| compound | symmetry | system | method | remark | result |
|---|---|---|---|---|---|
| 3C-SiC | - | substitutional magnesium impurity at the silicon site (Mg_Si), 3C polytype, charge -1, spin 1/2, about C3v symmetry, nucleus: C with 4 Si at 1.88 to 1.89 Å, 2.89 Å from the atom with the most spin, mean of 3 alike | r2SCAN on HSE06 geometries | in a test radical the isotropic part was over 25% off the all-electron value | carbon-13 contact hyperfine coupling 16.3 MHz; dipolar ¹³C hyperfine coupling constant T (A∥ = a_iso + 2T) 5.91 MHz |
| C | Fd-3m, cubic | germanium–vacancy pair (Ge_C–V_C), charge -1, spin 1/2, about C2h symmetry, nucleus: C with 4 C at 1.54 to 1.56 Å, 2.46 Å from the atom with the most spin, mean of 4 alike | DD-PBE0 on HSE06 geometries | - | carbon-13 contact hyperfine coupling 8.33 MHz; dipolar ¹³C hyperfine coupling constant T (A∥ = a_iso + 2T) 1.68 MHz; site spin magnetisation (Voronoi-cell integration) 0.012 electrons |